Relaxed structures from a DFT study of interstitial Zn at the As core of the perfect 60° dislocation in GaAs (F-43m)

They can include metastable forms and reference structures, such as a clean host or a free molecule. Learned potentials proposed many of the starting structures, and made any amorphous part.

The defect in the dipole's cell (As288Ga288Zn, charge -2), relaxed in r2SCAN:
577
Lattice="18.9511 -19.7375 -0.8986 22.6495 19.7375 0.508 0 0 16.0337" pbc="T T T"
As 24.838 -0.435 -0.222
As 23.032 -3.715 0.023
Ga 18.362 -2.884 0.028
Ga 25.337 -2.875 0.016
Ga 23.191 -6.178 0.148
As 16.124 -3.759 0.125
As 20.636 -16.87 0.201
Ga 23.015 -16.036 0.194
As 23.188 -13.569 0.228
Ga 25.552 -12.775 0.243
As 25.608 -10.286 0.228
Ga 20.933 -9.459 0.224
As 20.884 -7 0.173
As 27.962 -6.928 0.207
Ga 16.282 -6.197 0.241
As 30.346 -3.443 0.18
Ga 16.12 -16.035 0.263
As 16.277 -13.58 0.326
Ga 18.581 -12.746 0.263
As 18.628 -10.291 0.272
Ga 27.953 -9.444 0.27
Ga 30.303 -5.993 0.283
Ga 14.07 -9.471 0.392
As 14.018 -7.045 0.408
As 11.786 -10.28 0.517
Ga 32.874 -2.741 0.498
Ga 9.487 -6.285 0.629
Ga 11.686 -2.885 0.55
As 7.177 -7.016 0.723
As 9.49 -3.882 0.73
As 11.418 -0.457 0.719
As 40.412 -0.441 0.657
As 33.515 -0.32 0.726
Ga 35.914 0.442 0.675
As 36.464 2.867 0.833
Ga 5.157 -2.853 0.873
Ga 1.173 0.435 1.042
Ga 32.136 3.967 1.011
Ga 34.442 7.049 0.963
As 5.712 -0.443 1.065
Ga 8.184 0.34 1.083
As 8.833 2.758 1.103
As 32.132 6.36 1.065
As 29.898 3.119 1.165
Ga 11.362 3.531 1.22
As 11.309 6.047 1.225
Ga 29.827 10.307 1.169
Ga 13.661 6.924 1.335
Ga 27.57 7.091 1.254
As 13.662 9.441 1.28
As 27.533 9.513 1.264
Ga 25.323 13.589 1.344
Ga 25.462 3.744 1.414
As 18.421 6.155 1.417
As 25.324 6.192 1.357
Ga 20.724 6.984 1.411
As 20.674 9.443 1.382
Ga 16.005 10.267 1.355
Ga 22.975 10.281 1.356
As 23.022 12.736 1.383
As 16.063 12.753 1.358
Ga 18.419 13.553 1.4
As 25.491 16.039 1.419
As 16.306 2.823 1.48
As 23.228 2.858 1.513
Ga 18.591 3.694 1.508
As 18.616 16.016 1.457
Ga 20.983 16.86 1.467
As 14.717 -0.542 1.674
Ga 23.641 0.416 1.743
As 21.389 -0.444 1.775
As 28.283 -0.361 1.774
Ga 16.883 0.406 1.798
As 19.542 -3.724 2.049
Ga 21.816 -2.885 2.002
Ga 30.284 0.889 2.026
As 26.616 -3.661 2.062
Ga 28.962 -2.77 2.121
Ga 19.53 -16.028 2.213
Ga 22.039 -12.741 2.233
As 22.095 -10.276 2.229
Ga 24.427 -9.461 2.223
As 17.431 -7.019 2.244
As 24.396 -6.986 2.166
Ga 19.71 -6.177 2.171
Ga 26.722 -6.14 2.188
Ga 15.009 -2.945 2.152
As 17.196 -16.885 2.252
As 19.709 -13.57 2.259
Ga 15.178 -12.726 2.344
As 29.12 -10.323 2.293
Ga 17.488 -9.463 2.281
As 31.478 -6.895 2.315
As 15.2 -10.291 2.38
Ga 12.888 -6.261 2.44
Ga 10.639 -9.496 2.539
Ga 33.853 -6.125 2.458
As 12.805 -3.848 2.455
As 34.017 -3.644 2.506
As 10.617 -7.091 2.598
Ga 36.444 -2.867 2.568
As 36.971 -0.435 2.669
Ga 39.341 0.418 2.669
Ga 6.074 -6.202 2.755
Ga 8.457 -3.083 2.803
Ga 12.751 0.28 2.831
Ga 32.567 0.719 2.768
As 6.156 -3.774 2.852
Ga 35.458 3.787 2.857
As 35.538 6.213 2.943
As 2.25 -0.421 3.037
As 33.169 3.08 2.982
As 9.061 -0.731 3.123
Ga 4.628 0.423 3.051
As 5.199 2.85 3.089
Ga 7.648 3.611 3.111
Ga 30.998 7.124 3.093
As 30.97 9.528 3.149
As 12.627 2.738 3.219
Ga 28.771 3.914 3.184
As 7.759 6.103 3.152
As 28.72 6.324 3.241
Ga 10.138 6.888 3.234
Ga 12.49 10.315 3.266
Ga 26.397 10.312 3.284
As 26.426 12.746 3.33
As 26.609 2.914 3.423
Ga 14.997 3.587 3.423
As 14.875 6.085 3.361
As 21.894 6.159 3.42
Ga 17.202 6.946 3.406
Ga 24.17 7.008 3.366
As 17.177 9.426 3.367
As 24.118 9.457 3.351
Ga 19.504 10.253 3.386
As 19.566 12.72 3.401
Ga 21.891 13.559 3.397
Ga 24.417 16.885 3.438
As 19.793 2.85 3.537
Ga 22.06 3.703 3.504
As 22.085 16.017 3.46
Ga 27.062 0.495 3.73
As 18.007 -0.453 3.838
As 24.839 -0.434 3.79
Ga 20.239 0.411 3.773
As 23.032 -3.715 4.032
Ga 18.374 -2.897 4.046
Ga 25.337 -2.874 4.026
As 20.639 -16.865 4.206
Ga 23.02 -16.033 4.196
As 23.187 -13.566 4.235
As 25.608 -10.285 4.236
Ga 20.93 -9.456 4.231
As 20.882 -6.997 4.182
As 27.961 -6.93 4.216
Ga 23.19 -6.177 4.156
As 16.142 -3.774 4.175
As 30.345 -3.445 4.189
Ga 16.116 -16.033 4.267
As 16.274 -13.579 4.332
Ga 25.552 -12.775 4.252
Ga 18.578 -12.741 4.269
As 18.625 -10.287 4.279
Ga 27.954 -9.446 4.279
Ga 16.29 -6.203 4.259
Ga 30.302 -5.994 4.291
Ga 14.073 -9.48 4.404
As 14.027 -7.06 4.423
As 11.202 -0.615 4.417
As 11.785 -10.278 4.519
Ga 11.694 -3.002 4.466
Ga 32.871 -2.744 4.504
Ga 9.484 -6.351 4.64
As 7.171 -7.039 4.734
As 40.414 -0.438 4.663
As 33.507 -0.321 4.731
Ga 35.904 0.442 4.678
As 9.501 -3.968 4.755
As 36.46 2.867 4.839
Ga 5.163 -2.859 4.881
Ga 1.179 0.438 5.042
Ga 32.136 3.966 5.019
Ga 34.442 7.05 4.968
As 5.697 -0.443 5.06
Ga 8.119 0.337 5.083
As 8.806 2.738 5.13
As 32.132 6.359 5.072
As 29.899 3.117 5.174
As 11.318 5.973 5.247
Ga 29.82 10.289 5.177
Ga 11.35 3.408 5.253
Ga 13.651 6.904 5.34
Ga 27.567 7.085 5.262
As 13.658 9.427 5.286
As 27.527 9.504 5.273
Ga 25.462 3.742 5.423
As 18.404 6.128 5.422
As 25.322 6.189 5.366
Ga 20.709 6.969 5.417
As 20.668 9.432 5.389
Ga 16 10.26 5.362
Ga 22.972 10.276 5.362
As 16.061 12.749 5.365
As 23.024 12.733 5.389
Ga 18.416 13.551 5.407
Ga 25.326 13.589 5.35
As 25.496 16.039 5.424
As 14.438 -0.633 5.511
As 16.25 2.786 5.481
As 23.23 2.856 5.522
Ga 18.549 3.657 5.506
As 18.614 16.016 5.464
Ga 20.981 16.862 5.473
Ga 16.636 0.321 5.734
As 21.418 -0.449 5.804
As 28.284 -0.36 5.783
Ga 23.661 0.418 5.766
Ga 21.824 -2.893 6.018
Ga 30.285 0.889 6.04
As 19.549 -3.728 6.07
As 26.617 -3.662 6.07
Ga 28.962 -2.769 6.131
Ga 19.524 -16.022 6.214
Ga 22.035 -12.735 6.238
As 22.093 -10.272 6.236
Ga 24.425 -9.459 6.23
As 24.395 -6.984 6.174
Ga 19.714 -6.18 6.187
Ga 26.723 -6.141 6.197
Ga 14.977 -2.91 6.173
As 17.19 -16.882 6.257
As 19.705 -13.565 6.265
As 29.121 -10.335 6.298
Ga 17.489 -9.468 6.295
As 17.435 -7.025 6.262
As 31.476 -6.9 6.322
Ga 15.18 -12.733 6.355
As 15.203 -10.3 6.391
Ga 12.875 -6.267 6.442
As 12.784 -3.861 6.449
Ga 33.85 -6.128 6.464
As 34.012 -3.646 6.513
Ga 10.64 -9.52 6.552
As 10.617 -7.123 6.615
Ga 36.437 -2.868 6.572
As 36.956 -0.435 6.671
Ga 39.318 0.423 6.662
Ga 6.074 -6.206 6.761
Ga 8.465 -3.094 6.797
Ga 32.57 0.719 6.779
As 6.16 -3.776 6.859
Ga 35.459 3.786 6.865
As 2.252 -0.418 7.038
As 33.171 3.079 6.99
As 35.537 6.212 6.95
As 9.062 -0.731 7.107
Ga 4.633 0.431 7.057
As 5.193 2.858 7.098
Ga 7.64 3.615 7.131
Ga 30.996 7.115 7.102
Ga 28.771 3.909 7.194
As 7.758 6.104 7.162
As 28.718 6.318 7.249
Ga 10.143 6.872 7.232
As 30.967 9.517 7.158
As 12.68 2.657 7.295
Ga 12.489 10.309 7.27
Ga 26.393 10.307 7.292
As 26.424 12.742 7.337
Ga 13.195 0.173 7.409
As 26.61 2.909 7.431
Ga 14.987 3.614 7.432
As 14.88 6.101 7.369
As 21.886 6.151 7.425
Ga 17.207 6.95 7.412
Ga 24.164 7.002 7.373
As 17.18 9.428 7.373
As 24.114 9.453 7.359
Ga 19.506 10.254 7.393
As 19.567 12.72 7.407
Ga 21.893 13.559 7.402
Ga 24.417 16.887 7.44
As 19.774 2.843 7.536
Ga 22.048 3.693 7.506
As 22.086 16.017 7.464
Ga 20.178 0.399 7.748
Ga 27.07 0.492 7.744
As 17.924 -0.463 7.767
As 24.85 -0.437 7.806
As 23.038 -3.719 8.047
Ga 25.342 -2.877 8.037
Ga 18.357 -2.891 8.053
As 20.626 -16.865 8.206
Ga 23.003 -16.02 8.197
As 23.182 -13.558 8.239
As 25.606 -10.282 8.242
Ga 20.931 -9.46 8.244
As 20.885 -7.001 8.196
As 27.963 -6.934 8.222
Ga 23.193 -6.181 8.168
As 16.126 -3.779 8.167
As 30.347 -3.447 8.197
Ga 16.118 -16.034 8.28
As 16.274 -13.578 8.347
Ga 25.549 -12.769 8.258
Ga 18.579 -12.745 8.282
As 18.626 -10.292 8.293
Ga 27.955 -9.452 8.285
Ga 16.281 -6.211 8.271
Ga 30.302 -5.996 8.298
Ga 14.072 -9.489 8.412
As 14.02 -7.07 8.423
As 11.159 -0.642 8.414
As 11.785 -10.291 8.533
Ga 11.649 -3.022 8.451
Ga 32.872 -2.742 8.515
Ga 9.473 -6.372 8.645
As 7.16 -7.052 8.742
As 40.381 -0.439 8.653
As 33.512 -0.32 8.743
Ga 35.91 0.444 8.692
As 9.471 -3.989 8.763
As 36.462 2.869 8.85
Ga 5.153 -2.861 8.883
Ga 1.126 0.446 9.016
Ga 32.137 3.962 9.028
Ga 34.443 7.04 8.98
As 5.684 -0.444 9.065
Ga 8.121 0.334 9.071
As 8.812 2.738 9.139
As 32.131 6.354 9.081
As 29.901 3.112 9.183
Ga 29.814 10.278 9.183
Ga 11.36 3.426 9.252
As 11.319 5.981 9.26
Ga 13.654 6.909 9.348
Ga 27.563 7.078 9.269
As 13.658 9.43 9.295
As 27.521 9.498 9.281
Ga 25.457 3.737 9.428
As 18.41 6.138 9.431
As 25.317 6.184 9.372
Ga 20.714 6.973 9.425
As 20.669 9.435 9.397
Ga 16 10.26 9.368
Ga 22.971 10.275 9.37
As 16.059 12.748 9.372
As 23.021 12.732 9.396
Ga 18.414 13.55 9.412
Ga 25.323 13.585 9.356
As 25.489 16.035 9.428
As 16.264 2.816 9.487
As 23.222 2.853 9.525
Ga 18.565 3.671 9.516
As 18.606 16.014 9.468
Ga 20.97 16.858 9.472
As 14.461 -0.557 9.605
Ga 16.697 0.368 9.716
As 21.385 -0.451 9.787
As 28.291 -0.364 9.795
Ga 23.637 0.413 9.761
Ga 21.815 -2.891 10.022
As 19.539 -3.727 10.072
As 26.621 -3.664 10.08
Ga 14.951 -2.935 10.143
Ga 28.966 -2.773 10.139
Ga 30.289 0.886 10.055
Ga 19.528 -16.031 10.227
As 22.096 -10.277 10.247
Ga 24.427 -9.462 10.24
As 24.398 -6.988 10.184
Ga 19.709 -6.18 10.194
Ga 26.725 -6.142 10.203
As 17.194 -16.887 10.269
As 19.708 -13.573 10.276
Ga 22.038 -12.742 10.251
As 29.121 -10.333 10.307
Ga 17.487 -9.468 10.306
As 17.43 -7.025 10.272
As 31.478 -6.898 10.331
Ga 15.178 -12.726 10.369
As 15.196 -10.289 10.41
Ga 12.877 -6.285 10.444
As 12.763 -3.875 10.429
Ga 33.852 -6.127 10.473
As 34.017 -3.646 10.521
Ga 10.638 -9.524 10.561
As 10.612 -7.126 10.623
Ga 36.444 -2.867 10.584
As 36.97 -0.436 10.685
Ga 39.339 0.417 10.684
Ga 6.066 -6.215 10.768
Ga 8.442 -3.108 10.798
Ga 32.575 0.719 10.792
As 6.139 -3.783 10.865
Ga 35.46 3.786 10.878
As 2.164 -0.419 11.009
Ga 4.494 0.456 10.981
As 33.171 3.08 11.002
As 35.538 6.212 10.965
As 8.937 -0.719 11.144
As 5.171 2.858 11.089
Ga 7.628 3.618 11.132
Ga 30.995 7.111 11.11
Ga 28.769 3.906 11.2
As 7.751 6.106 11.165
Ga 10.137 6.873 11.243
As 30.964 9.513 11.165
As 12.688 2.738 11.329
As 28.716 6.315 11.256
Ga 12.489 10.312 11.28
Ga 26.391 10.305 11.3
As 26.417 12.739 11.345
As 26.607 2.909 11.437
As 14.887 6.118 11.381
As 21.889 6.153 11.434
Ga 17.215 6.959 11.422
Ga 24.166 7.002 11.381
As 17.181 9.434 11.383
As 24.112 9.451 11.367
Ga 19.507 10.256 11.4
As 19.562 12.721 11.414
Ga 21.886 13.557 11.407
Ga 24.393 16.879 11.436
Ga 13.274 0.337 11.503
As 19.783 2.848 11.546
Ga 15.025 3.64 11.456
Ga 22.055 3.695 11.516
As 22.068 16.014 11.466
Ga 20.186 0.403 11.75
Ga 27.062 0.491 11.746
As 17.928 -0.454 11.769
As 24.839 -0.438 11.802
As 23.033 -3.718 12.049
Ga 25.338 -2.877 12.042
Ga 18.355 -2.886 12.055
As 20.635 -16.869 12.222
Ga 23.012 -16.038 12.212
As 20.885 -7.001 12.201
As 27.962 -6.928 12.23
Ga 23.192 -6.18 12.174
As 16.114 -3.759 12.157
As 30.349 -3.445 12.208
As 11.194 -0.727 12.164
Ga 16.119 -16.037 12.289
As 23.186 -13.571 12.251
Ga 25.549 -12.774 12.269
Ga 18.581 -12.749 12.29
As 18.629 -10.295 12.3
As 25.608 -10.285 12.252
Ga 20.933 -9.461 12.251
Ga 27.953 -9.442 12.288
Ga 16.273 -6.2 12.274
Ga 30.305 -5.995 12.307
As 16.276 -13.582 12.353
Ga 14.065 -9.463 12.432
As 11.783 -10.28 12.547
As 14.005 -7.034 12.454
Ga 11.646 -3.114 12.462
Ga 32.877 -2.744 12.523
Ga 9.465 -6.377 12.654
As 40.411 -0.441 12.68
Ga 35.915 0.439 12.702
As 7.152 -7.057 12.75
As 9.44 -3.992 12.772
As 33.517 -0.322 12.753
Ga 5.115 -2.873 12.882
As 36.463 2.866 12.86
As 5.462 -0.429 12.981
Ga 7.785 0.365 13.008
Ga 32.136 3.967 13.038
Ga 34.442 7.048 12.992
Ga 1.172 0.437 13.063
As 8.759 2.7 13.132
As 32.131 6.36 13.092
As 29.898 3.118 13.192
Ga 29.812 10.275 13.191
Ga 11.367 3.432 13.314
As 11.313 5.988 13.275
Ga 27.563 7.077 13.277
As 13.659 9.434 13.304
As 27.519 9.495 13.289
Ga 25.46 3.737 13.437
As 18.416 6.146 13.441
As 25.318 6.184 13.381
Ga 13.655 6.913 13.365
Ga 20.719 6.977 13.434
As 20.669 9.437 13.405
Ga 16.002 10.265 13.379
Ga 22.97 10.274 13.379
As 23.012 12.73 13.403
As 16.062 12.752 13.382
Ga 18.418 13.553 13.423
Ga 25.31 13.581 13.362
As 25.458 16.03 13.429
As 16.283 2.83 13.505
As 23.225 2.854 13.535
Ga 18.582 3.682 13.529
As 18.614 16.017 13.481
Ga 20.981 16.86 13.49
As 14.478 -0.529 13.624
Ga 16.723 0.385 13.73
As 21.393 -0.449 13.788
As 28.284 -0.36 13.8
Ga 23.644 0.414 13.765
Ga 21.816 -2.889 14.025
As 19.539 -3.723 14.075
As 26.617 -3.662 14.087
Ga 14.951 -2.929 14.141
Ga 28.963 -2.768 14.147
Ga 30.285 0.889 14.056
Ga 19.531 -16.032 14.239
Ga 24.427 -9.461 14.249
As 24.397 -6.986 14.192
Ga 19.71 -6.177 14.198
Ga 26.723 -6.141 14.213
As 17.196 -16.887 14.278
As 19.71 -13.574 14.285
Ga 22.04 -12.744 14.259
As 22.097 -10.279 14.255
As 29.116 -10.313 14.311
Ga 17.489 -9.466 14.309
As 17.431 -7.021 14.27
As 31.479 -6.895 14.341
Ga 15.179 -12.729 14.372
As 15.201 -10.293 14.409
Ga 12.859 -6.215 14.479
Ga 33.854 -6.125 14.483
As 12.74 -3.78 14.51
As 34.018 -3.645 14.532
Zn 10.762 -0.318 14.456
Ga 10.641 -9.502 14.575
As 10.611 -7.097 14.64
Ga 36.445 -2.868 14.594
As 36.972 -0.436 14.696
Ga 39.341 0.416 14.695
Ga 6.035 -6.241 14.775
Ga 8.361 -3.121 14.797
Ga 32.571 0.718 14.796
As 6.081 -3.825 14.864
Ga 35.459 3.785 14.885
As 8.505 -0.733 14.976
As 33.17 3.08 15.009
As 35.539 6.211 14.971
As 2.241 -0.421 15.065
Ga 4.617 0.427 15.101
As 5.186 2.852 15.115
Ga 7.629 3.607 15.138
Ga 30.997 7.123 15.121
Ga 28.769 3.914 15.21
As 7.754 6.102 15.175
Ga 10.127 6.907 15.241
As 30.969 9.528 15.176
As 28.719 6.324 15.266
Ga 12.491 10.316 15.288
Ga 26.383 10.293 15.31
As 12.726 2.695 15.352
As 26.608 2.913 15.448
As 14.898 6.126 15.392
As 21.889 6.153 15.444
Ga 17.222 6.969 15.432
Ga 24.165 6.999 15.391
As 17.186 9.442 15.392
As 24.106 9.445 15.376
Ga 19.512 10.262 15.41
As 19.568 12.726 15.425
As 26.394 12.721 15.353
Ga 21.893 13.562 15.421
Ga 15.028 3.646 15.467
Ga 22.058 3.697 15.526
As 22.084 16.018 15.484
Ga 24.414 16.884 15.464
As 19.789 2.851 15.558
Ga 13.449 0.246 15.667
As 17.948 -0.447 15.789
Ga 20.201 0.405 15.753
Ga 27.061 0.494 15.755
